Computed values

r2SCAN predicts that C4Ta3Zr (#221) has a volume of 11.5 Å³ per atom.